First-principles data

r2SCAN+rVV10 predicts that hexagonal Mg₆GaGe₂ [P6̄2m] has a density of 3.36 g/cm³, an energy above competing phases of 76 meV/atom, a cohesive energy of 2.66 eV/atom and a states at Fermi level of 0.21 per eV per atom.
r2SCAN+rVV10 predicts that orthorhombic Ag₂SnSe₂S [Cmc2₁] has a magnetic moment of 0.0 μB per atom.
DFT (r2SCAN) gives rhombohedral La₂SnSe [R3̄m] (temperature: 300) (remark: without scattering by electrons; metallic, and in good metals electrons carry most of the heat; the lattice part leaves out scattering by electrons, so may be too high) a lattice thermal conductivity in its best direction at 300 K by the Boltzmann equation in r2SCAN of 7.55 W/(m K), a mean lattice thermal conductivity with one isotope of each element at 300 K by the Boltzmann equation in r2SCAN of 7.58 W/(m K), a lattice thermal conductivity along a at 300 K by the Boltzmann equation in r2SCAN of 7.55 W/(m K), a lattice thermal conductivity along b at 300 K by the Boltzmann equation in r2SCAN of 7.55 W/(m K) and a lattice thermal conductivity along c at 300 K by the Boltzmann equation in r2SCAN of 7.26 W/(m K).
DD-RSH-CAM with spin-orbit coupling predicts that rhombohedral LaBiO₃ [R3c] has a calculated excess of the least direct gap over the band gap by DD-RSH-CAM of 0.04 eV.
Boltzmann equation in r2SCAN+rVV10, with Zn's mass set to 24.3 gives orthorhombic Mg₃ZnS₄ [Pmn2₁] (temperature: 300, mass of: Zn, mass: 24.3) a mean lattice thermal conductivity at 300 K by the Boltzmann equation in r2SCAN, with one element's mass changed of 26.16 W/(m K), a lattice thermal conductivity in its best direction at 300 K by the Boltzmann equation in r2SCAN, with one element's mass changed of 26.58 W/(m K), a lattice thermal conductivity in its worst direction at 300 K by the Boltzmann equation in r2SCAN, with one element's mass changed of 25.79 W/(m K), a ratio of the best direction's lattice thermal conductivity to the worst's at 300 K by the Boltzmann equation in r2SCAN, with one element's mass changed of 1.03, a mean lattice thermal conductivity with one isotope of each element at 300 K by the Boltzmann equation in r2SCAN, with one element's mass changed of 27.41 W/(m K) and a mean width of the phonons, as a share of their frequency, at 300 K by the Boltzmann equation in r2SCAN, with one element's mass changed of 0.71 %.
hybrid DFT (HSE06) gives triclinic CaAs₂P [P1̄] a calculated band gap of 0.0 eV.
AMSET (on r2SCAN's bands) gives rhombohedral Ba₂CuO₂Cl [R3̄m] a mobility of electrons in the photodiode of 3.8 cm²/(V s) and a mobility of holes in the photodiode of 0.3 cm²/(V s).
r2SCAN+U predicts that tetragonal Ca₄MnO₅ [I4/m] has a shear modulus of 79 GPa and a Young's modulus of 195 GPa.
DFT (r2SCAN) gives Sc2OsAl [P4/mmm] a volume of 18 Å³ per atom.
DFT (r2SCAN) predicts that hexagonal YMgPd [P6̄2m] has a phonon-limited resistivity at 300 K along the best direction in r2SCAN, with any correction for spin-orbit coupling of 35.86 μΩ cm.
isotropic Eliashberg theory in r2SCAN predicts that NbZn2Al [P4/mmm] has a superconducting temperature by isotropic Eliashberg theory in r2SCAN, with any correction for spin-orbit coupling of 0.0 K.
hybrid DFT (HSE06) predicts that Li6V2O7 [P-1] has a calculated band gap of 3.0 eV.
DFT (r2SCAN) predicts that tetragonal CuIn₃P₂Te₂ [P4̄m2] has a formation energy of -0.4 eV per atom.
perturbation theory (r2SCAN) predicts that MgZn2Se3 [Cmc21] (temperature: 900, bands: hse06, carriers: electrons, doping: 19) has an electronic permittivity, as AMSET was given it of 5.5.
r2SCAN+rVV10 gives the (132) facet of orthorhombic Al₅Sb₃Te₃ [Pmm2] a surface energy of 0.7 J/m².
r2SCAN+rVV10 gives In2Nb3Se4S2 [P-6m2] a spin polarisation of the current, negative for the minority spin of 0.00 %, a root-mean-square Fermi velocity of 3.19 10⁵ m/s, a lowest plasma frequency of any direction of 1.11 eV, a resistivity times mean free path of 41.4 10⁻¹⁶ Ω m², a resistivity times mean free path, along the best axis of 31.3 10⁻¹⁶ Ω m² and a resistivity times mean free path, along the worst axis of 116.1 10⁻¹⁶ Ω m².
Boltzmann equation in r2SCAN predicts that rhombohedral aluminium carbide [R3̄m] has a share of the lattice thermal conductivity that is tunnelling between modes at 300 K by the Boltzmann equation in r2SCAN of 1.19 %, a ratio of the best direction's lattice thermal conductivity to the worst's at 300 K by the Boltzmann equation in r2SCAN of 1.01, a lattice thermal conductivity in its worst direction at 300 K by the Boltzmann equation in r2SCAN of 28.24 W/(m K), a mean width of the phonons, as a share of their frequency, at 300 K by the Boltzmann equation in r2SCAN of 1.21 %, a mean lattice thermal conductivity at 300 K by the Boltzmann equation in r2SCAN of 28.42 W/(m K) and a mean lattice thermal conductivity in r2SCAN at 300 K in grains of 20 nm of 9.66 W/(m K).
DFT (r2SCAN) gives orthorhombic ThMnSi₂ [Cmcm] a calculated band gap of 0.0 eV.
hybrid DFT (HSE06) predicts that La2(CN2)NCl [Cmmm] has a calculated least direct gap of 3.42 eV.
HSEsol gives orthorhombic Ba₃Al₂P₄ [Pnma] a volume of 26 Å³ per atom.
As measured, Nd2Pd2O5 (P42/m) has a density of 8.074 g/cm³ (X-ray density, X-ray powder diffraction). hybrid DFT (HSE06) predicts that tetragonal Nd₂Pd₂O₅ [P4₂/m] has a density of 8.00 g/cm³ and an energy above competing phases of -47 meV/atom.
r2SCAN+rVV10 predicts that Sb3SeS3 [P-1] has a bulk modulus of 17 GPa.
G0W0 with the Bethe-Salpeter equation (from r2SCAN) gives orthorhombic La₃InO₆ [Cmc2₁] (remark: estimated for the indirect exciton, with the direct one at 4.37 eV) a calculated optical gap by G0W0 and the Bethe-Salpeter equation of 4.27 eV.
r2SCAN+rVV10 gives sulvanite-type copper vanadium telluride [P4̄3m] a lattice thermal conductivity in its best direction at 300 K by the Boltzmann equation in r2SCAN of 6.79 W/(m K).